Task: estimate the r2SCAN+rVV10 result for MgHf2N3F in R-3m.
Answer: volumetric mass density 9.21 g/cm^3, energy relative to the most stable decomposition products 110 meV atom⁻¹ and cohesive energy per atom 6.54 eV per atom

Task: estimate the r2SCAN+rVV10 result for K$_3$IrSn$_{12}$ in Fm-3.
Answer: shear elastic modulus 2 GPa and Young's modulus E 6 GPa

Task: estimate the r2SCANh result for Sr$_3$Ge$_2$Sb$_4$ in Cc.
Answer: net magnetization 0.00 μ_B/atom

Q: What does r2SCAN give for CdPoO$_3$ in R-3?
A: The calculated band gap E$_g$ is 2.62 eV.

Q: What does derived from HSE06, and from the study of doping limits (r2SCAN+rVV10, against HSE06's band edges) give for MgGa$_2$Te$_4$ in Pc?
A: The width of the Fermi-level window between the doping limits is 0.71 eV.

Task: estimate the r2SCAN result for ScHfFe$_3$Al in P6$_3$mc.
Answer: mean atomic volume 15.0 Å³ per atom

Q: What does r2SCAN give for CsCl-type HfCo?
A: The K$_0$ is 152 GPa.

Task: estimate the r2SCAN result for LaDyO$_3$ in Pnma (remark: 4f moments left out).
Answer: net magnetization 0.00 μ_B/atom

Q: What does r2SCAN+D4 give for ThTe$_3$ in P2$_1$/m?
A: The shear elastic modulus is 13 GPa and the Young's modulus E is 34 GPa.

Q: What does r2SCAN give for Ag$_2$Sn$_5$Te$_7$ in P-1?
A: The net magnetization is 0.00 μ_B/atom.

Task: estimate the r2SCAN result for a (314)-oriented surface of V$_4$Mo$_3$Tc in I4/mmm.
Answer: surface energy σ 3.23 J m⁻²

Task: estimate the r2SCAN+rVV10 result for Ge$_5$O(AsO$_4$)$_6$ in P-31c.
Answer: calculated band gap E$_g$ 3.40 eV

Task: estimate the r2SCAN result for MgPtSi in P-62m.
Answer: shear elastic modulus 51 GPa and Young's modulus E 137 GPa

Task: estimate the r2SCAN result for a (10-10)-oriented surface of WN$_2$ in P6$_4$22 (remark: may be polar).
Answer: surface energy σ 1.92 J m⁻²

As measured, ScSi (Cmcm) has a density of 3.36 g/cm³ (CrB type).
Q: What does PBEsol give for CrB-type ScSi?
A: The volumetric mass density is 3.44 g/cm^3, the energy relative to the most stable decomposition products is -77 meV atom⁻¹ and the total DOS at the Fermi energy is 0.52 per eV per atom.

Task: estimate the a learned potential (on structures that it relaxed and DFT didn't) result for BaNiO2 in P3121 (ion: O, by: vacancy, directions: 3).
Answer: MLIP migration energy for three-dimensional vacancy-mediated O diffusion 0.71 eV

Q: What does r2SCAN give for YZrAs$_2$ in Fd-3m?
A: The formation energy per atom is -1.55 eV per atom.

Task: estimate the r2SCAN result for UOs$_2$SiC in Cmcm.
Answer: largest atom-resolved magnetic moment 1.96 μB, J$_s$ 0.00 T, absolute value of the spin polarization at E$_F$ 0.00 % and energy gain of the FM state over the most stable alternative spin configuration -32 meV per magnetic atom

Task: estimate the r2SCAN result for Bi2OS2 in P4/nmm (temperature: 300, carriers: electrons, doping: 19).
Answer: relative contribution of polar optical phonons to electron scattering in the pure crystal at 300 K 94 %, polar optical phonon scattering rate of electrons in the pure crystal at 300 K 65.5 per ps, electrical conductivity at an electron concentration of 10¹⁹ cm⁻³ and 300 K (AMSET) 389 S/cm, electron deformation potential 5.2 eV and high-frequency dielectric constant used as input to AMSET 13.4

Task: estimate the r2SCAN result for a (111)-oriented surface of CaNi$_7$Pt$_{56}$ in Fm-3m (remark: on the CaNi3Pt12 side of (111), with the saddle 0.17 eV below the gas).
Answer: r2SCAN H$_2$O(g) dissociative chemisorption barrier 0.00 eV

Task: estimate the HSE06 result for Ti$_{16}$Ge$_8$O$_{47}$Se in P1 (non-spin-polarized).
Answer: formation energy per atom -2.60 eV per atom

Q: What does r2SCAN+rVV10 give for LiGa$_3$Al$_2$Te$_2$Se$_6$ in C2?
A: The mean atomic volume is 25.7 Å³ per atom.

Q: What does r2SCAN+rVV10 give for a (102)-oriented surface of NiIrGe$_2$ in P2$_1$ (non-spin-polarized)?
A: The work function φ is 4.82 eV.

Task: estimate the r2SCAN result for TmMgScCS$_2$ in P3m1.
Answer: formation energy per atom -1.59 eV per atom